Simulation summary

Task: estimate the r²SCAN result for Y<sub>6</sub>Ag<sub>5</sub>Ge (Cmmm).
Answer: bare intraband plasma frequency ħω_p 2.98 eV, minimum unscreened plasma energy over polarizations 2.67 eV, lowest plasmon excitation energy 11.79 eV, Q<sub>LSP</sub> (−ε′/ε″) at 633 nm 0.17, solar energy absorption of an opaque layer 45 % and fraction of daylight transmitted by a 10-nm-thick film 41 %

Q: What does r²SCAN give for Ti<sub>2</sub>Fe<sub>3</sub>Zn (P6<sub>3</sub>/mmc)?
A: The bare intraband plasma frequency ħω_p is 3.55 eV, the minimum unscreened plasma energy over polarizations is 3.16 eV, the lowest plasmon excitation energy is 15.03 eV, the Q<sub>LSP</sub> (−ε′/ε″) at 633 nm is 0.04, the solar energy absorption of an opaque layer is 39 % and the fraction of daylight transmitted by a 10-nm-thick film is 18 %.